Calculated properties

We ran rev-vdW-DF2//PBE0-D3(BJ) on the gas-phase reaction Al(CH3CH(CH2)CH3)I2 → Al(CH3)I2 + CH3CHCH2 (remark: the same calculation in ωB97M-V missed its lab check on main-group barriers) and found that its ΔH‡(298 K), single step is 135.8 kJ/mol.

We ran r2SCAN meta-GGA on the 11 O atoms (those within 4 Å of the defect) at an O vacancy holding one H (charge +1; as H on metal; the missing O was bonded to 3 Ga; nearest metals Ga at 1.9 Å, Ga at 2.4 Å, Ga at 2.6 Å, Ga at 3.0 Å and Zn at 3.3 Å) in amorphous Ga-Zn oxide (Ga:Zn = 2:1) (remark: not checked against measurements; a learned potential made the glass; includes a lasting rearrangement of the glass; without the cell's charged background, about 0.2 eV higher per unit of positive charge) and found that its mean initial-state ΔE_B(O 1s) relative to the same atoms with no defect is -0.19 eV.

When an O vacancy near the interface of SiO2 on 4H-SiC(11-20) (4.7 Å into the amorphous SiO2 from interface 2, at a site bonded to 2 Si) is calculated with TASK (remark: one site in one model; shallow levels aren't counted), the stable charge state at the VBM of 4H-SiC is 2 e and the defect charge state with the Fermi level at the conduction band edge of 4H-SiC is 0.00 e.

We ran ωB97M-V//ωB97X-D3(BJ) on the reaction NbF5(g) + SiH3N(CH3)2(g) → Nb(N(CH3)2)F4(g) + SiH3F(g) (ligand exchange) (remark: not checked against measurements) and found that its enthalpy of reaction at 298 K is -35.1 kJ/mol, its ΔG_rxn (100 °C, 1 bar) is -35.2 kJ/mol, its ΔG_rxn (200 °C, 1 bar) is -34.7 kJ/mol, its ΔG_rxn (300 °C, 1 bar) is -34.1 kJ/mol and its ΔG_rxn (400 °C, 1 bar) is -33.5 kJ/mol.

We ran ωB97M-V//ωB97X-D3(BJ) on gaseous NHBr (name: bromohydridonitrogen) and found that its N 2p AO contribution to the ionized MO (vertical ionization) is 64 %, its Br 4p AO contribution to the ionized MO (vertical ionization) is 36 % and its √⟨r²⟩ of the orbital emptied upon vertical ionization is 1.4 Å.

We ran RPBE on Al [Fm-3m] and found that its cohesive energy is 3.16 eV per atom. Measurements on it find a cohesive energy of 3.39 eV per atom (0 K).

When the reaction O-H* + Ru(cymene)(chd) → O-Ru(chd)(cymene·H)* (Ru(cymene)(chd) = (1,3-cyclohexadiene)(p-cymene)ruthenium) on amorphous SiO2 with 4.1 OH per nm² (1.45 nm² cell) is calculated with ωB97M-V//r²SCAN+rVV10 (remark: r2SCAN+rVV10 missed its lab check on barriers; a lower path may exist; one patch of a glass that a learned potential made; the adsorbed and transition states count from slightly different forms of the surface; the reference surface relaxed to a lower form; the slab has a lower form), the activation energy from the adsorbed state is 1.94 eV.

When a Si dangling bond (backed by three Si) near the interface of SiO2 on Si0.75Ge0.25(001) strained to Si (0.8 Å into the Si0.75Ge0.25 from interface 2, total charge 0, reaction: Si-H → bare Si + H in a nearby bond) is calculated with HISS + transition-state theory with a kT/h prefactor (remark: one path at one site in one model; more than one step, with one saddle converged; the same calculation in HSE06 missed its lab check), the log10 of the ZPE-corrected forward rate constant in s⁻¹ at 125 °C is -20.9 and the log10 of the ZPE-corrected forward rate constant in s⁻¹ at 400 °C is -6.9.

We ran r2SCAN meta-GGA on silicon carbide [P63mc, no. 186] (4H structure, (11-22)[-1-123] shear strain applied, other strain components free to relax) and found that its separation of the silicon–carbon neighbours most extended by the load when sheared to 0% strain is 1.885 Å, its separation of the silicon–carbon neighbours most extended by the load when sheared to 1.4% strain is 1.887 Å, its separation of the silicon–carbon neighbours most extended by the load when sheared to 3.5% strain is 1.892 Å, its separation of the silicon–carbon neighbours most extended by the load when sheared to 7% strain is 1.900 Å, its separation of the silicon–carbon neighbours most extended by the load when sheared to 10.5% strain is 1.911 Å and its separation of the silicon–carbon neighbours most extended by the load when sheared to 14% strain is 1.923 Å.

We ran RPBE on an O vacancy near the interface of amorphous Al2O3 on amorphous InGaZnO4 (5.1 Å into the amorphous Al2O3 from interface 1, total charge 0, reaction: the O vacancy + H2 → 2 H on its cations) (remark: one path at one site in one model; not checked against measurements) and found that its relative energy of the final state (zero: separated neutral site and H2 gas molecule) is 0.76 eV.

We ran HSE06 hybrid DFT on RuZrSi [P-62m, no. 189] (r²SCAN geometry) and found that its specific Sharvin conductance, (0001) plane is 0.799 ×10¹⁵ S/m², its specific Sharvin conductance, (10-10) plane is 0.202 ×10¹⁵ S/m², its specific Sharvin conductance, (11-20) plane is 0.200 ×10¹⁵ S/m² and its specific Sharvin conductance, (10-11) plane is 0.700 ×10¹⁵ S/m².

When ε-HfH2 [I4/mmm] is calculated with optB88-vdW//rev-vdW-DF2 (remark: not checked against measurements), the E_f is -0.50 eV per atom. In experiments on HfH2 (I4/mmm), the formation enthalpy is -133 kJ/mol (298 K).

When the acid-hydrolytic rupture of the Si–N linkage of Si(OH)2F-NHSiH3 (a molecular model of silicon nitride) by H3O⁺ in aqueous media (3 additional explicit H₂O, etchant at 1 mol L⁻¹, associative reaction path) is calculated with ωB97M-V/SMD//B3LYP-D4 (remark: this method missed its lab check; ωB97M-V's Si-N barriers are far below those from measured etch rates), the contribution of the gas-phase electronic energy to Δ‡G at T = 25 °C is -100.7 kJ/mol, the ΔΔG‡_solv (continuum model, 25 °C) is 71.0 kJ/mol, the ΔZPVE term in ΔG‡ (25 °C) is 18.5 kJ/mol, the ΔH‡_thermal (25 °C, excl. ZPE) is -4.7 kJ/mol and the entropic component of the activation free energy (−TΔS, 25 °C) is 62.7 kJ/mol.

We ran PBE0-D3(BJ) on gaseous Zr(iPr)(NMe2)3 and found that its R(Zr-C), central atom-ligand is 2.273 Å, its R(Zr-N), central atom-ligand is 2.037 Å, its IAO partial charge of the central Zr atom is 1.35 e and its central-atom Zr charge from Bader charge analysis is 2.31 e.

When the gas-phase dissociative ionization e⁻ + AlMe(OSiMe3) → AlMe + OSiMe3⁺ (rearranged) + 2 e⁻ is calculated with r²SCAN-D4//ωB97X-D3(BJ) (remark: not checked against measurements), the thermochemical threshold at 0 K is 10.49 eV.

We ran rev-vdW-DF2 on CH3CH2CH2(ads) on Cu(111) and found that its smallest bond length between C of the adsorbate and Cu of the surface is 2.10 Å and its r(C–C) within the adsorbate is 1.53 Å.